Relaxed structures from a DFT study of a Si vacancy near the interface of pseudomorphic Si on Si0.75Ge0.25(001)

They can include metastable forms and reference structures, such as a clean host or a free molecule. Learned potentials proposed many of the starting structures, and made any amorphous part.

A periodic cell (Ge30Si209, charge -1, net moment 1 μB), relaxed in r2SCAN:
239
Lattice="12.287 0 0 0 12.287 0 0 0 32.6992" pbc="T T T"
Si 8.008 0.594 0.662
Si 11.686 1.862 0.668
Si 3.079 3.05 0.685
Si 6.756 4.325 0.667
Ge 10.452 5.523 0.694
Si 1.86 6.74 0.69
Si 5.537 7.994 0.683
Ge 9.221 9.211 0.695
Ge 0.651 10.396 0.671
Si 4.335 11.659 0.682
Si 3.711 1.216 2.046
Si 2.439 4.886 2.034
Si 6.174 6.161 2.03
Ge 0.027 0.018 2.06
Ge 7.39 2.459 2.05
Si 11.079 3.66 2.075
Si 9.851 7.371 2.098
Si 1.253 8.552 2.086
Si 4.917 9.822 2.062
Si 8.566 11.073 2.063
Si 1.895 0.61 3.432
Si 5.531 1.81 3.427
Si 9.257 3.053 3.444
Si 0.616 4.31 3.427
Ge 4.296 5.544 3.406
Si 7.993 6.77 3.41
Si 11.696 7.965 3.449
Si 3.079 9.217 3.437
Si 6.744 10.447 3.432
Ge 10.415 11.672 3.467
Si 6.15 0.001 4.805
Ge 1.229 2.452 4.83
Ge 4.921 3.656 4.839
Ge 8.617 4.918 4.818
Si 0.01 6.129 4.822
Si 3.652 7.383 4.807
Si 7.369 8.593 4.758
Si 11.081 9.797 4.796
Si 2.496 11.073 4.79
Si 9.817 1.252 4.858
Si 7.965 0.647 6.184
Si 11.647 1.842 6.229
Si 3.063 3.077 6.242
Si 6.772 4.291 6.223
Si 10.481 5.515 6.213
Si 1.843 6.744 6.186
Ge 5.534 7.957 6.167
Ge 9.224 9.166 6.166
Ge 0.629 10.463 6.184
Si 4.304 11.724 6.163
Si 1.22 8.578 7.54
Si 12.285 0.029 7.599
Si 3.688 1.238 7.577
Si 7.371 2.462 7.577
Si 11.06 3.683 7.595
Si 2.452 4.921 7.579
Si 6.138 6.108 7.581
Si 9.813 7.316 7.575
Ge 4.927 9.876 7.556
Ge 8.616 11.079 7.572
Si 1.846 0.64 8.943
Si 5.525 1.874 8.933
Si 9.208 3.062 8.95
Si 4.299 5.497 8.939
Si 7.976 6.713 8.927
Si 0.617 4.308 8.953
Ge 11.66 7.992 8.954
Ge 3.032 9.233 8.952
Si 6.77 10.455 8.954
Si 10.468 11.688 8.976
Ge 6.167 0.03 10.325
Si 9.815 1.228 10.318
Si 1.255 2.479 10.31
Si 4.905 3.682 10.33
Si 8.559 4.891 10.304
Si 0.018 6.135 10.332
Ge 7.377 8.586 10.323
Si 2.395 11.093 10.321
Ge 3.686 7.338 10.352
Si 11.048 9.857 10.357
Si 8.015 0.64 11.733
Ge 11.684 1.824 11.695
Si 3.064 3.088 11.703
Si 6.741 4.3 11.698
Ge 10.407 5.566 11.68
Si 1.817 6.742 11.732
Si 5.54 7.952 11.732
Si 9.214 9.252 11.721
Si 0.605 10.447 11.71
Ge 4.253 11.693 11.706
Si 3.634 1.259 13.089
Si 7.375 2.482 13.071
Ge 11.037 3.703 13.124
Si 2.455 4.917 13.085
Si 6.138 6.126 13.094
Si 9.775 7.412 13.079
Si 1.237 8.61 13.058
Ge 4.913 9.806 13.116
Si 8.598 11.079 13.093
Si 0 12.256 13.102
Ge 11.648 8.029 14.439
Si 1.833 0.591 14.454
Ge 5.512 1.853 14.468
Si 9.152 3.117 14.485
Si 0.637 4.309 14.457
Si 4.286 5.54 14.456
Si 7.961 6.776 14.461
Si 3.033 9.199 14.479
Si 6.778 10.457 14.481
Si 10.438 11.675 14.452
Ge 9.795 1.245 15.84
Ge 1.226 2.455 15.849
Si 4.894 3.729 15.848
Si 3.67 7.373 15.83
Si 7.359 8.609 15.837
Si 11.034 9.87 15.849
Si 2.437 11.05 15.827
Si 8.556 4.955 15.854
Ge 0.001 6.141 15.855
Si 6.124 12.261 15.853
Si 7.939 0.601 17.22
Si 11.652 1.86 17.241
Si 3.087 3.104 17.228
Si 6.709 4.346 17.223
Si 10.402 5.536 17.216
Si 1.859 6.783 17.229
Si 5.503 8.005 17.192
Si 9.199 9.224 17.196
Si 0.597 10.459 17.198
Si 4.27 11.662 17.198
Si 3.675 1.234 18.548
Si 7.338 2.471 18.534
Si 12.274 0.006 18.567
Si 11.036 3.711 18.576
Si 2.442 4.942 18.586
Si 6.065 6.186 18.603
Si 9.814 7.39 18.564
Si 1.212 8.621 18.571
Si 4.876 9.825 18.573
Si 8.593 11.054 18.57
Si 1.834 0.625 19.91
Si 5.508 1.864 19.899
Si 9.184 3.061 19.887
Si 0.598 4.339 19.93
Si 7.952 6.774 19.899
Si 11.658 8 19.931
Si 6.736 10.447 19.901
Si 10.453 11.646 19.932
Si 4.201 5.61 20.016
Si 3.03 9.236 19.958
Si 6.137 0.018 21.241
Si 9.823 1.225 21.239
Si 1.213 2.475 21.241
Si 8.547 4.898 21.22
Si 4.876 3.709 21.255
Si 12.258 6.17 21.31
Si 7.34 8.607 21.259
Si 11.129 9.835 21.328
Si 2.421 11.083 21.294
Si 3.49 7.448 21.453
Si 7.988 0.608 22.588
Si 11.666 1.849 22.583
Si 3.042 3.095 22.598
Si 6.728 4.3 22.593
Si 10.381 5.496 22.557
Si 5.484 8.014 22.618
Si 9.22 9.204 22.585
Si 4.304 11.691 22.589
Si 0.711 10.361 22.757
Si 1.547 6.898 22.948
Si 0.031 0.006 23.902
Si 3.682 1.247 23.938
Si 7.37 2.454 23.931
Si 11.051 3.683 23.929
Si 6.128 6.151 23.934
Si 9.844 7.34 23.906
Si 8.626 11.053 23.932
Si 2.412 4.931 23.962
Si 4.914 9.864 23.965
Si 11.93 7.817 24.934
Si 2.949 9.236 25.083
Si 1.852 0.605 25.284
Si 5.532 1.846 25.282
Si 9.223 3.044 25.277
Si 0.614 4.237 25.307
Si 4.283 5.541 25.284
Si 7.999 6.741 25.268
Si 6.784 10.451 25.276
Si 10.499 11.643 25.251
Si 11.228 9.707 26.419
Si 3.655 7.448 26.529
Si 6.162 -0.001 26.626
Si 9.857 1.192 26.619
Si 1.243 2.419 26.648
Si 4.92 3.694 26.623
Si 8.61 4.896 26.619
Si 0.027 6.13 26.568
Si 7.401 8.592 26.606
Si 2.5 11.02 26.566
Si 10.468 5.522 27.941
Si 1.868 6.761 27.924
Si 5.522 7.984 27.919
Si 9.329 9.171 27.855
Si 0.655 10.411 27.905
Si 8.01 0.6 27.967
Si 11.686 1.818 27.983
Si 3.088 3.066 27.979
Si 6.766 4.29 27.973
Si 4.311 11.662 27.953
Si 3.706 1.216 29.317
Si 7.388 2.443 29.321
Si 11.079 3.682 29.312
Si 2.476 4.926 29.301
Si 6.141 6.148 29.296
Si 9.854 7.361 29.287
Si 1.253 8.59 29.293
Si 4.939 9.815 29.293
Si 8.668 11.015 29.257
Si 0.023 12.242 29.291
Si 7.993 6.76 30.638
Si 11.695 7.973 30.643
Si 6.801 10.419 30.623
Si 1.859 0.592 30.657
Si 5.545 1.831 30.678
Si 9.229 3.066 30.666
Si 0.641 4.301 30.66
Si 4.312 5.527 30.669
Si 3.101 9.198 30.653
Si 10.471 11.657 30.65
Si 9.853 1.216 32.015
Si 1.245 2.446 32.009
Si 4.918 3.68 32.028
Si 8.588 4.913 31.997
Si 0.034 6.147 32.011
Si 3.698 7.365 32.033
Si 7.363 8.585 32.002
Si 11.072 9.81 31.988
Si 2.514 11.047 32.003
Si 6.179 12.26 32.004

A periodic cell (Ge30Si209), relaxed in r2SCAN:
239
Lattice="12.287 0 0 0 12.287 0 0 0 32.6992" pbc="T T T"
Si 7.984 0.607 0.693
Si 11.666 1.87 0.699
Si 3.07 3.062 0.717
Si 6.745 4.322 0.695
Ge 10.437 5.524 0.716
Si 1.847 6.746 0.711
Si 5.521 7.998 0.71
Ge 9.204 9.22 0.717
Ge 0.633 10.407 0.693
Si 4.31 11.674 0.717
Si 6.164 6.164 2.049
Ge 0.01 0.025 2.083
Si 3.693 1.227 2.076
Ge 7.377 2.465 2.082
Si 11.069 3.667 2.1
Si 2.432 4.897 2.056
Si 9.84 7.376 2.112
Si 1.241 8.56 2.1
Si 4.903 9.83 2.081
Si 8.549 11.08 2.081
Si 5.519 1.814 3.449
Si 0.609 4.315 3.443
Ge 4.29 5.549 3.424
Si 7.985 6.773 3.423
Si 3.068 9.221 3.45
Si 6.732 10.449 3.447
Si 1.88 0.616 3.452
Si 9.248 3.058 3.464
Si 11.688 7.968 3.459
Ge 10.401 11.674 3.482
Si 6.144 0.003 4.817
Ge 1.221 2.458 4.843
Ge 8.612 4.924 4.83
Si 0.005 6.135 4.831
Si 3.647 7.389 4.816
Si 7.363 8.596 4.767
Si 11.074 9.799 4.804
Si 2.488 11.076 4.8
Si 9.81 1.255 4.869
Ge 4.914 3.661 4.853
Si 7.961 0.647 6.19
Si 11.642 1.843 6.236
Si 3.058 3.078 6.249
Si 6.769 4.293 6.229
Si 10.479 5.517 6.217
Si 1.84 6.746 6.191
Ge 5.53 7.958 6.172
Ge 9.22 9.165 6.17
Ge 0.624 10.463 6.188
Si 4.3 11.722 6.168
Si 1.22 8.578 7.54
Si 12.286 0.028 7.598
Si 3.688 1.237 7.576
Si 7.371 2.463 7.577
Si 11.06 3.685 7.594
Si 2.452 4.923 7.58
Si 6.138 6.11 7.582
Si 9.814 7.317 7.576
Ge 4.926 9.876 7.557
Ge 8.617 11.078 7.571
Si 1.848 0.636 8.937
Si 5.526 1.872 8.927
Si 9.211 3.06 8.943
Si 0.62 4.306 8.948
Si 4.301 5.497 8.935
Si 7.979 6.712 8.922
Ge 11.664 7.988 8.95
Ge 3.033 9.229 8.948
Si 6.772 10.451 8.948
Si 10.472 11.683 8.97
Ge 6.172 0.027 10.312
Si 9.822 1.224 10.304
Si 1.263 2.476 10.297
Si 4.911 3.679 10.318
Si 8.567 4.89 10.291
Si 0.027 6.132 10.322
Ge 3.693 7.337 10.345
Ge 7.382 8.584 10.314
Si 11.055 9.852 10.348
Si 2.398 11.089 10.312
Si 8.024 0.634 11.711
Ge 11.697 1.814 11.673
Si 3.073 3.084 11.687
Si 6.75 4.297 11.678
Ge 10.419 5.558 11.662
Si 1.827 6.736 11.721
Si 5.549 7.948 11.721
Si 9.223 9.245 11.706
Si 0.611 10.439 11.698
Ge 4.259 11.689 11.688
Si 7.39 2.476 13.039
Si 1.25 8.604 13.044
Si 3.646 1.254 13.066
Ge 11.057 3.692 13.095
Si 2.47 4.91 13.069
Si 6.151 6.119 13.073
Si 9.79 7.403 13.056
Ge 4.923 9.806 13.097
Si 8.608 11.075 13.069
Si 0.009 12.249 13.082
Si 1.845 0.581 14.426
Ge 5.53 1.851 14.431
Si 9.175 3.098 14.443
Si 0.651 4.297 14.431
Si 4.306 5.527 14.436
Si 7.981 6.761 14.43
Ge 11.66 8.019 14.419
Si 10.447 11.666 14.427
Si 3.05 9.192 14.459
Si 6.791 10.459 14.453
Ge 9.806 1.235 15.813
Ge 1.241 2.441 15.817
Si 4.92 3.713 15.824
Si 8.583 4.927 15.804
Ge 0.013 6.127 15.827
Si 3.694 7.361 15.803
Si 7.381 8.603 15.786
Si 11.045 9.864 15.821
Si 2.46 11.047 15.8
Si 6.149 12.274 15.819
Si 5.544 7.988 17.143
Si 7.954 0.607 17.205
Si 11.663 1.851 17.204
Si 3.105 3.077 17.188
Si 6.759 4.309 17.18
Si 10.411 5.511 17.177
Si 1.878 6.761 17.189
Si 9.204 9.22 17.157
Si 0.614 10.457 17.159
Si 4.303 11.67 17.154
Si 0.002 0.003 18.529
Si 3.7 1.222 18.528
Si 11.045 3.691 18.547
Si 2.465 4.911 18.536
Si 6.14 6.156 18.528
Si 9.802 7.37 18.5
Si 1.234 8.611 18.51
Si 4.941 9.832 18.494
Si 8.598 11.048 18.538
Si 7.365 2.464 18.551
Si 11.649 7.976 19.824
Si 3.102 9.232 19.83
Si 1.845 0.621 19.875
Si 5.522 1.843 19.906
Si 9.216 3.069 19.909
Si 0.617 4.304 19.881
Si 4.296 5.537 19.883
Si 7.978 6.765 19.89
Si 6.76 10.437 19.892
Si 10.453 11.665 19.878
Si 9.835 1.206 21.245
Si 1.229 2.459 21.238
Si 4.908 3.706 21.246
Si 0.001 6.173 21.206
Si 3.671 7.405 21.209
Si 11.074 9.799 21.207
Si 2.461 11.04 21.203
Si 8.611 4.929 21.251
Si 7.37 8.601 21.261
Si 6.132 12.274 21.252
Si 1.749 7.048 22.53
Si 0.713 10.162 22.525
Si 7.984 0.595 22.594
Si 11.707 1.746 22.591
Si 3.036 3.172 22.593
Si 6.761 4.316 22.594
Si 10.484 5.525 22.589
Si 5.496 8.008 22.593
Si 9.248 9.193 22.592
Si 4.261 11.681 22.592
Si 3.649 1.273 23.927
Si 7.373 2.455 23.933
Si 11.093 3.645 23.926
Si 2.409 5.115 23.903
Si 6.18 6.179 23.94
Si 8.562 11.02 23.941
Si 0.046 12.091 23.901
Si 10.022 7.412 23.965
Si 4.721 9.79 23.964
Si 1.822 0.586 25.274
Si 5.513 1.846 25.273
Si 9.23 3.066 25.274
Si 0.631 4.334 25.275
Si 4.301 5.571 25.274
Si 8.079 6.788 25.273
Si 11.951 8.069 25.337
Si 2.79 9.132 25.332
Si 6.664 10.41 25.274
Si 10.443 11.629 25.277
Si 9.842 1.214 26.617
Si 1.228 2.46 26.609
Si 4.901 3.7 26.612
Si 8.616 4.918 26.623
Si 7.372 8.599 26.626
Si 6.122 12.279 26.622
Si 0.023 6.154 26.662
Si 3.656 7.38 26.654
Si 11.084 9.822 26.66
Si 2.428 11.049 26.656
Si 7.984 0.606 27.963
Si 11.675 1.854 27.977
Si 3.071 3.065 27.974
Si 6.752 4.304 27.964
Si 10.441 5.535 27.991
Si 1.854 6.733 28.032
Si 5.528 7.987 27.98
Si 9.213 9.213 27.988
Si 0.604 10.471 28.032
Si 4.295 11.662 27.99
Si 3.682 1.229 29.336
Si 7.366 2.454 29.317
Si 11.059 3.689 29.342
Si 6.132 6.135 29.329
Si 9.818 7.371 29.339
Si 1.231 8.604 29.349
Si 4.921 9.823 29.335
Si 8.601 11.066 29.334
Si 12.285 0.028 29.359
Si 2.464 4.891 29.359
Si 1.848 0.623 30.703
Si 5.528 1.842 30.688
Si 9.204 3.068 30.68
Si 0.617 4.296 30.7
Si 4.302 5.52 30.704
Si 7.969 6.757 30.684
Si 11.667 7.984 30.684
Si 3.084 9.208 30.694
Si 6.758 10.447 30.688
Si 10.439 11.69 30.692
Si 6.142 0 32.046
Si 8.572 4.908 32.026
Si 0.017 6.152 32.038
Si 7.342 8.594 32.033
Si 11.051 9.831 32.013
Si 2.496 11.063 32.033
Si 9.824 1.236 32.053
Si 1.23 2.46 32.058
Si 4.91 3.68 32.056
Si 3.686 7.367 32.058

A periodic cell (Ge30Si209), relaxed in r2SCAN:
239
Lattice="12.287 0 0 0 12.287 0 0 0 32.6992" pbc="T T T"
Si 7.996 0.612 0.652
Si 11.676 1.872 0.673
Si 3.061 3.059 0.69
Si 6.735 4.318 0.654
Ge 10.44 5.528 0.697
Si 1.846 6.747 0.696
Si 5.52 7.996 0.684
Ge 9.206 9.222 0.691
Ge 0.636 10.405 0.678
Si 4.309 11.67 0.697
Si 2.428 4.894 2.039
Si 6.16 6.158 2.022
Ge 0.015 0.028 2.066
Si 3.692 1.226 2.056
Ge 7.378 2.465 2.05
Si 11.071 3.668 2.08
Si 9.84 7.379 2.095
Si 1.242 8.559 2.089
Si 4.904 9.826 2.063
Si 8.555 11.086 2.055
Si 1.882 0.616 3.441
Si 5.522 1.813 3.428
Si 9.246 3.058 3.443
Si 0.608 4.314 3.432
Ge 4.289 5.546 3.409
Si 7.982 6.769 3.403
Si 11.686 7.968 3.449
Si 3.07 9.22 3.439
Si 6.737 10.452 3.427
Ge 10.403 11.677 3.466
Si 6.145 0.003 4.804
Ge 1.222 2.458 4.836
Ge 4.917 3.659 4.841
Ge 8.611 4.923 4.817
Si 0.004 6.134 4.824
Si 3.648 7.386 4.808
Si 7.364 8.595 4.751
Si 11.074 9.801 4.795
Si 2.49 11.076 4.792
Si 9.809 1.256 4.857
Si 7.961 0.646 6.184
Si 11.641 1.843 6.231
Si 3.061 3.077 6.244
Si 6.77 4.292 6.224
Si 10.477 5.516 6.213
Si 1.84 6.745 6.186
Ge 5.533 7.958 6.165
Ge 9.219 9.164 6.163
Ge 0.625 10.463 6.184
Si 4.303 11.722 6.163
Si 1.221 8.578 7.54
Si 12.285 0.028 7.598
Si 3.691 1.237 7.576
Si 7.371 2.462 7.576
Si 11.059 3.684 7.594
Si 2.454 4.922 7.58
Si 6.14 6.11 7.581
Si 9.812 7.316 7.575
Ge 4.928 9.876 7.557
Ge 8.615 11.076 7.57
Si 1.85 0.635 8.94
Si 5.529 1.871 8.932
Si 9.21 3.06 8.949
Si 4.304 5.495 8.939
Si 7.979 6.712 8.929
Si 0.619 4.305 8.951
Ge 11.663 7.989 8.953
Ge 3.035 9.228 8.951
Si 6.772 10.45 8.955
Si 10.47 11.683 8.974
Ge 6.174 0.027 10.324
Si 9.82 1.224 10.315
Si 1.264 2.475 10.303
Si 4.914 3.679 10.329
Si 8.566 4.89 10.303
Si 0.025 6.132 10.33
Ge 7.383 8.583 10.329
Si 2.402 11.088 10.319
Ge 3.695 7.335 10.353
Si 11.054 9.853 10.356
Si 8.024 0.635 11.732
Ge 11.697 1.815 11.684
Si 3.074 3.081 11.697
Si 6.751 4.295 11.698
Ge 10.417 5.561 11.677
Si 1.827 6.734 11.73
Si 5.548 7.942 11.74
Si 9.224 9.249 11.725
Si 0.613 10.439 11.707
Ge 4.262 11.685 11.704
Si 3.644 1.251 13.082
Si 7.39 2.476 13.069
Ge 11.059 3.694 13.111
Si 2.47 4.907 13.082
Si 6.149 6.112 13.102
Si 9.787 7.407 13.078
Si 1.25 8.603 13.055
Ge 4.927 9.801 13.119
Si 8.612 11.079 13.098
Si 0.011 12.25 13.095
Si 1.843 0.58 14.446
Ge 11.663 8.021 14.437
Ge 5.523 1.845 14.458
Si 9.183 3.103 14.47
Si 0.655 4.296 14.45
Si 4.296 5.517 14.465
Si 7.979 6.765 14.462
Si 3.047 9.189 14.477
Si 6.794 10.453 14.485
Si 10.457 11.674 14.456
Ge 1.242 2.44 15.844
Si 8.596 4.934 15.835
Ge 0.025 6.13 15.845
Si 3.688 7.36 15.827
Si 7.381 8.602 15.836
Si 11.052 9.864 15.845
Si 2.449 11.043 15.819
Si 6.138 12.265 15.849
Ge 9.826 1.248 15.851
Si 4.902 3.699 15.861
Si 7.96 0.603 17.212
Si 3.086 3.058 17.247
Si 6.754 4.312 17.187
Si 10.435 5.519 17.209
Si 1.879 6.765 17.225
Si 5.524 7.994 17.183
Si 9.225 9.212 17.196
Si 0.614 10.452 17.195
Si 4.28 11.66 17.187
Si 11.685 1.869 17.263
Si 7.365 2.463 18.541
Si 6.145 6.153 18.541
Si 4.884 9.829 18.55
Si 3.664 1.182 18.593
Si 11.082 3.729 18.611
Si 2.468 4.919 18.579
Si 9.859 7.371 18.555
Si 1.234 8.61 18.56
Si 8.593 11.049 18.551
Si 0 12.28 18.573
Si 5.527 1.831 19.896
Si 9.211 3.08 19.898
Si 4.314 5.527 19.912
Si 8.002 6.758 19.875
Si 11.695 7.994 19.934
Si 3.055 9.212 19.939
Si 6.737 10.443 19.878
Si 10.436 11.674 19.907
Si 1.812 0.545 19.986
Si 0.65 4.376 19.991
Si 9.81 1.231 21.242
Si 4.933 3.68 21.244
Si 8.627 4.931 21.242
Si 7.37 8.6 21.201
Si 6.117 12.271 21.243
Si 1.229 2.459 21.264
Si 3.706 7.371 21.273
Si 11.038 9.83 21.271
Si 0.108 6.272 21.41
Si 2.355 10.937 21.409
Si 7.964 0.609 22.587
Si 11.653 1.85 22.587
Si 3.09 3.068 22.589
Si 6.782 4.301 22.587
Si 10.473 5.566 22.599
Si 5.573 7.976 22.561
Si 9.17 9.225 22.559
Si 4.273 11.638 22.603
Si 0.453 10.258 22.845
Si 2.005 6.951 22.85
Si 3.679 1.214 23.937
Si 7.373 2.455 23.935
Si 11.064 3.704 23.936
Si 2.506 4.922 23.943
Si 6.165 6.14 23.93
Si 9.825 7.417 23.916
Si 4.918 9.784 23.916
Si 8.579 11.059 23.931
Si 12.236 12.284 23.944
Si 11.737 8.237 25.025
Si 3.001 8.964 25.018
Si 1.821 0.588 25.261
Si 5.53 1.821 25.277
Si 9.214 3.09 25.278
Si 0.635 4.331 25.261
Si 4.349 5.481 25.299
Si 7.999 6.772 25.28
Si 6.745 10.426 25.281
Si 10.395 11.721 25.302
Si 0.048 6.299 26.459
Si 2.407 10.904 26.454
Si 9.8 1.263 26.647
Si 1.229 2.46 26.613
Si 4.944 3.651 26.641
Si 8.614 4.934 26.621
Si 3.703 7.344 26.585
Si 7.374 8.599 26.628
Si 11.04 9.86 26.591
Si 6.127 12.262 26.62
Si 10.494 5.603 27.884
Si 1.846 6.773 27.924
Si 0.615 10.433 27.925
Si 4.245 11.595 27.884
Si 7.961 0.615 27.982
Si 11.675 1.859 27.969
Si 3.073 3.061 27.965
Si 6.776 4.296 27.983
Si 5.528 7.981 27.956
Si 9.216 9.219 27.963
Si 3.664 1.181 29.273
Si 7.367 2.454 29.335
Si 11.079 3.738 29.279
Si 2.45 4.923 29.292
Si 6.133 6.139 29.313
Si 9.837 7.378 29.301
Si 1.232 8.604 29.297
Si 4.905 9.817 29.297
Si 8.602 11.062 29.318
Si 0.015 12.284 29.293
Si 9.229 3.091 30.646
Si 1.843 0.606 30.664
Si 5.505 1.82 30.655
Si 0.624 4.313 30.662
Si 4.285 5.532 30.664
Si 7.982 6.76 30.651
Si 11.679 7.985 30.651
Si 3.074 9.207 30.662
Si 6.747 10.443 30.656
Si 10.459 11.679 30.652
Si 9.849 1.241 32.008
Si 1.231 2.46 32.013
Si 4.886 3.675 32.012
Si 8.576 4.914 32.002
Si 0.021 6.157 32.015
Si 3.679 7.37 32.034
Si 7.343 8.594 32.004
Si 11.06 9.828 31.989
Si 2.494 11.058 32.01
Si 6.141 12.281 32.023

A periodic cell (Ge30Si209), relaxed in r2SCAN:
239
Lattice="12.287 0 0 0 12.287 0 0 0 32.6992" pbc="T T T"
Si 7.99 0.599 0.666
Si 11.67 1.871 0.668
Si 3.064 3.06 0.686
Si 6.737 4.331 0.668
Ge 10.427 5.533 0.687
Si 1.843 6.748 0.693
Si 5.52 8.001 0.689
Ge 9.203 9.216 0.696
Ge 0.635 10.404 0.675
Si 4.319 11.665 0.688
Si 3.699 1.224 2.048
Si 2.426 4.894 2.035
Si 6.16 6.167 2.033
Ge 0.014 0.028 2.062
Ge 7.376 2.465 2.052
Si 11.062 3.669 2.072
Si 9.837 7.377 2.099
Si 1.241 8.559 2.089
Si 4.904 9.829 2.067
Si 8.552 11.078 2.065
Si 1.885 0.615 3.433
Si 5.52 1.815 3.429
Si 9.245 3.057 3.443
Si 0.602 4.315 3.425
Ge 4.285 5.547 3.41
Si 7.982 6.772 3.412
Si 11.685 7.968 3.449
Si 3.069 9.221 3.44
Si 6.734 10.449 3.436
Ge 10.404 11.675 3.467
Si 6.144 0.005 4.806
Ge 1.221 2.457 4.829
Ge 4.914 3.659 4.841
Ge 8.611 4.921 4.819
Si 0.003 6.133 4.822
Si 3.645 7.386 4.809
Si 7.362 8.595 4.76
Si 11.074 9.8 4.796
Si 2.489 11.077 4.791
Si 9.81 1.256 4.857
Si 7.961 0.648 6.184
Si 11.642 1.842 6.229
Si 3.057 3.077 6.242
Si 6.768 4.291 6.224
Si 10.478 5.514 6.213
Si 1.838 6.744 6.187
Ge 5.53 7.957 6.168
Ge 9.22 9.166 6.166
Ge 0.625 10.463 6.185
Si 4.3 11.724 6.164
Si 1.22 8.578 7.54
Si 12.285 0.029 7.598
Si 3.688 1.238 7.577
Si 7.371 2.462 7.578
Si 11.061 3.683 7.595
Si 2.452 4.921 7.58
Si 6.137 6.107 7.582
Si 9.813 7.315 7.575
Ge 4.926 9.877 7.557
Ge 8.616 11.079 7.571
Si 1.848 0.636 8.943
Si 5.526 1.871 8.933
Si 9.21 3.058 8.949
Si 4.302 5.493 8.94
Si 7.978 6.709 8.927
Si 0.62 4.303 8.954
Ge 11.662 7.987 8.953
Ge 3.034 9.229 8.951
Si 6.772 10.452 8.953
Si 10.471 11.684 8.975
Ge 6.174 0.028 10.324
Si 9.822 1.224 10.317
Si 1.263 2.475 10.312
Si 4.912 3.678 10.331
Si 8.565 4.888 10.303
Si 0.024 6.13 10.331
Ge 7.382 8.583 10.321
Si 2.402 11.089 10.32
Ge 3.693 7.335 10.352
Si 11.055 9.853 10.355
Si 8.025 0.635 11.732
Ge 11.694 1.816 11.692
Si 3.076 3.079 11.706
Si 6.75 4.294 11.698
Ge 10.415 5.558 11.678
Si 1.825 6.733 11.731
Si 5.549 7.945 11.732
Si 9.223 9.245 11.717
Si 0.613 10.44 11.707
Ge 4.262 11.686 11.705
Si 3.652 1.249 13.092
Si 7.39 2.475 13.071
Ge 11.05 3.695 13.121
Si 2.466 4.908 13.085
Si 6.15 6.12 13.094
Si 9.787 7.406 13.074
Si 1.25 8.603 13.055
Ge 4.926 9.8 13.115
Si 8.61 11.071 13.089
Si 0.013 12.248 13.098
Ge 11.661 8.02 14.434
Si 10.452 11.662 14.446
Si 1.848 0.579 14.451
Ge 5.536 1.838 14.473
Si 9.169 3.108 14.484
Si 0.649 4.297 14.456
Si 4.3 5.528 14.455
Si 7.977 6.769 14.458
Si 3.048 9.189 14.475
Si 6.795 10.448 14.48
Ge 9.812 1.23 15.835
Ge 1.241 2.44 15.846
Si 4.914 3.716 15.847
Si 8.577 4.95 15.848
Si 3.688 7.363 15.827
Si 7.381 8.602 15.834
Si 11.051 9.86 15.844
Si 2.457 11.039 15.824
Ge 0.016 6.133 15.85
Si 6.156 12.247 15.864
Si 7.979 0.58 17.239
Si 11.666 1.839 17.236
Si 3.102 3.087 17.221
Si 6.734 4.334 17.214
Si 10.421 5.528 17.216
Si 1.875 6.771 17.222
Si 5.525 7.993 17.184
Si 9.223 9.213 17.197
Si 0.617 10.446 17.192
Si 4.293 11.65 17.194
Si 3.699 1.221 18.545
Si 7.365 2.463 18.529
Si 11.047 3.69 18.563
Si 2.458 4.926 18.574
Si 6.091 6.174 18.591
Si 9.833 7.384 18.569
Si 1.234 8.61 18.564
Si 4.909 9.815 18.564
Si 8.646 11.028 18.601
Si 0.009 12.272 18.567
Si 1.85 0.617 19.9
Si 5.533 1.863 19.886
Si 9.205 3.048 19.888
Si 0.611 4.305 19.906
Si 7.972 6.763 19.898
Si 11.688 7.984 19.933
Si 3.06 9.222 19.94
Si 6.765 10.437 19.901
Si 4.227 5.587 19.99
Si 10.522 11.613 19.985
Si 6.182 0.028 21.221
Si 9.85 1.211 21.245
Si 1.228 2.458 21.236
Si 4.892 3.7 21.247
Si 8.56 4.887 21.22
Si 12.255 6.126 21.275
Si 7.369 8.6 21.259
Si 2.493 11.085 21.273
Si 3.526 7.427 21.414
Si 11.216 9.775 21.411
Si 8.01 0.611 22.589
Si 11.687 1.833 22.583
Si 3.054 3.083 22.585
Si 6.734 4.298 22.59
Si 10.392 5.479 22.56
Si 5.497 8.009 22.607
Si 9.245 9.191 22.605
Si 4.352 11.726 22.564
Si 1.583 6.823 22.846
Si 0.875 10.383 22.84
Si 0.045 0.007 23.947
Si 3.688 1.252 23.936
Si 7.372 2.455 23.929
Si 11.053 3.665 23.935
Si 2.408 4.91 23.948
Si 6.123 6.149 23.93
Si 9.833 7.318 23.919
Si 4.909 9.883 23.918
Si 8.619 11.049 23.931
Si 11.858 7.812 25.023
Si 2.882 9.389 25.019
Si 1.851 0.664 25.305
Si 5.527 1.865 25.281
Si 9.216 3.047 25.282
Si 0.602 4.255 25.306
Si 4.26 5.557 25.263
Si 7.98 6.737 25.276
Si 6.762 10.46 25.277
Si 10.482 11.644 25.265
Si 3.554 7.482 26.45
Si 11.187 9.721 26.455
Si 6.148 0.014 26.624
Si 9.844 1.2 26.626
Si 4.897 3.714 26.62
Si 8.589 4.894 26.625
Si 12.28 6.117 26.599
Si 7.372 8.598 26.598
Si 2.459 11.086 26.594
Si 1.227 2.46 26.668
Si 1.834 6.779 27.924
Si 5.455 8.019 27.868
Si 9.286 9.18 27.875
Si 0.623 10.426 27.924
Si 7.994 0.61 27.971
Si 11.668 1.831 27.991
Si 3.076 3.088 27.987
Si 6.74 4.3 27.972
Si 10.431 5.519 27.96
Si 4.304 11.679 27.96
Si 3.685 1.232 29.321
Si 7.365 2.453 29.323
Si 11.056 3.686 29.327
Si 2.46 4.947 29.303
Si 6.091 6.172 29.264
Si 9.827 7.369 29.294
Si 1.231 8.604 29.301
Si 4.911 9.825 29.291
Si 8.641 11.028 29.268
Si 0.001 12.259 29.305
Si 7.95 6.777 30.623
Si 11.67 7.983 30.648
Si 6.776 10.426 30.627
Si 1.841 0.604 30.664
Si 5.527 1.838 30.681
Si 9.204 3.072 30.673
Si 0.622 4.315 30.661
Si 4.292 5.543 30.67
Si 3.08 9.209 30.659
Si 10.448 11.668 30.659
Si 9.831 1.225 32.022
Si 1.23 2.46 32.011
Si 4.9 3.691 32.026
Si 8.556 4.926 31.988
Si 0.014 6.158 32.014
Si 3.681 7.377 32.038
Si 7.341 8.594 32.005
Si 11.054 9.82 31.993
Si 2.497 11.057 32.009
Si 6.158 12.268 32.008
